Q: What does r2SCAN give for a neutral vacant selenium site in orthorhombic sodium hydrogen selenide (NaHSe) (Ama2, No. 40) (24-atom cell)?
A: The mean outward shift of the defect site's first shell of neighbours is -1.555 Å and the largest shift of a host atom is 1.556 Å.

Q: What does r2SCAN give for the (11-20) surface plane of hexagonal PdS2V (P-6m2, No. 187) (7.7 Å film)?
A: The mean distance to the nearest neighbour is 2.264 Å, the distance between the film's outermost nuclei is 6.485 Å and the shortest distance between two atoms is 2.208 Å.